DFT results

According to r2SCAN meta-GGA, La3RhSe2 (I4/mmm, No. 139) has a heat of formation of -1.7 eV atom⁻¹.